Computed values

bulk SnF4 crystal in I4/mmm, etch reaction SnF4(s) + HI(g) → SnF3I(g) + HF(g); HSE06-D3(BJ)//r2SCAN+rVV10 (remark: only r2SCAN+rVV10 has a lab check's verdict); overall reaction energy per atom removed: 0.88 eV